Simulation summary

Compound  Symmetry  Case  Method  Remark  Calculated E_gap [eV]
W3ReS2Se6  Pm, no. 6  +1% isotropic strain within the (001) plane  PBE+D3(BJ)  -  0.00
ordered W0.5Mo0.5S2  -  isolated sheet  DFT-PBE  -  1.71
magnesium manganese sulfide (MgMn2S4)  Fd-3m, no. 227  -  LDA (VWN)  -  0.00
rubidium yttrium cadmium nitride (RbYCdN2)  P222, no. 16  -  PBE0@PBE  -  1.79
SbFeCTe  Pmn21, no. 31  -  DFT-r2SCAN  -  0.00
Rh-Pt-Al compound RhPtAl2  P4/mmm, no. 123  -0.75% isotropic strain within the (001) plane  DFT-PBEsol  -  0.00
TiSiO4  P63mc, no. 186  -  GW (G0W0 from PBEsol)  -  7.16
ordered Ge0.75Si0.25  P-4m2, no. 115  +3% shear, axes [100] and [001]  GFN1-xTB (tight binding)  doubtful: the gap is so narrow that the bands may be crossed or inverted  0.10